formula & space group & method & field gradient Vzz (Zn) [×10²¹ V/m²] & field gradient's asymmetry (Zn) & quadrupole coupling size (Zn) [MHz] & highest NQR line (Zn) [MHz] \\
\hline
PtAu8Zn2 & C2/m & r2SCAN & 1.74 & 0.70 & 5.13 & 1.43 \\